We ran r²SCAN+rVV10 on the (001) surface of NaAlP2S6 [C2] and found that its ionization energy is 6.84 eV.
When GeOSr3 [R-3, rhombohedral] is calculated with r2SCAN, the formation enthalpy is -1.32 eV atom⁻¹.
We ran r²SCAN+rVV10 on Bi8Rh5 [P-1, triclinic] and found that its G is 27 GPa and its Young's modulus is 72 GPa.
We ran r2SCAN on the (100) surface of NiZnSb [F-43m] (no spin) and found that its surface energy is 1.25 J m-2.
When the CaCuGe2O6(11-1) surface [C2/c, monoclinic] is calculated with r²SCAN+U+rVV10, the surface energy is 1.05 J m-2.
When FeOsIrGe [F-43m] is calculated with r2SCAN, the K0 is 261 GPa.
When the Nb6O11Si2(0001) surface [R-3m, rhombohedral] is calculated with r2SCAN, the E_vac − EF is 5.69 eV.
When the Cu7K2O12Sn2(001) surface [C2/m, monoclinic] is calculated with r²SCAN+U+rVV10, the surface energy is 0.40 J m-2.